LDA predicts that a (110)-oriented tetragonal lead tin selenide PbSn4Se5 surface [I4/mmm] (6.0-Å-thick slab) has a surface energy of 0.22 J/m².
WC gives a (010)-oriented monoclinic SnGeS2 surface [Cm] (3.9-Å-thick slab) (remark: doubtful: it includes the strain energy of another functional's geometry) a surface energy of 0.20 J/m².
PBEsol gives the (0001) surface of D019 YAl3 [P63/mmc] (4.6 Å film) a surface energy of 1.27 J/m².
PET-OMat-S (machine-learned potential) gives a (11-20)-oriented rhombohedral NaBiSSe surface [R3m] (6.1-Å-thick slab) a surface energy of 0.53 J/m².
PBEsol gives a (11-20)-oriented trigonal SrZn2AsSb surface [P3m1] (6.5-Å-thick slab) a surface energy of 0.56 J/m².
PBE predicts that a (11-20)-oriented trigonal yttrium aluminum indium nitride YAlInN3 surface [P3m1] (8.1-Å-thick slab) (remark: doubtful: it includes the strain energy of another functional's geometry) has a surface energy of 1.67 J/m².
PET-MAD-S 1.6 (machine-learned potential) predicts that a (001)-oriented epsilon-FeSi surface (6.6-Å-thick slab) has a surface energy of 2.69 J/m².
MEAM (force field) gives the (111) surface of L12 PdCu3 [Pm-3m] (6.3 Å film) a surface energy of 1.30 J/m².